trigonal sulphur (space group P3_221, #154) by rev-vdW-DF2 → hole mass (harmonic mean over directions) 0.753 m_e